- Ti8CN3 in P2/m, +1.5% uniaxial strain along [010]: PET-MAD-S 1.6 (machine-learned potential) volume 12.6 Å³/atom
- MnOsSn in P6₃/mmc, #194: DFT (PBEsol) energy of formation 0.40 eV/atom